Calculated properties

MoNi₅ (space group P6̄2m) / DFT (r2SCAN) / bulk elastic modulus: 242 GPa